compound	system	functional	remark	result
V_O–2H complex near the Al<sub>2</sub>O<sub>3</sub>/Ga-terminated GaAs(001) interface	0.1 Å into the amorphous Al2O3 from interface 1, the upper cation-terminated (001) face of GaAs against Al2O3	hybrid DFT (HSE06)	one site in one model; a metastable level; includes a wider rearrangement of the stack; this method missed its lab check	E<sub>t</sub> − E<sub>v</sub> (+1/0), GaAs 0.15 eV; E<sub>t</sub> − E<sub>v</sub> (-1/-2), GaAs 0.77 eV
near-interfacial As vacancy in the HfO<sub>2</sub>/GaAs(001) heterostructure (Ga-terminated substrate)	d = 7.6 Å from interface 1 on the GaAs side, upper GaAs (001) face with cation termination contacting HfO<sub>2</sub>, 4×Ga coordination	DFT (r2SCAN)	one site in one model; one charge is only metastable; includes a wider rearrangement of the stack; the same calculation in HSE06 missed its lab check	E<sub>t</sub> − E<sub>v</sub> (-1/-2), GaAs 1.05 eV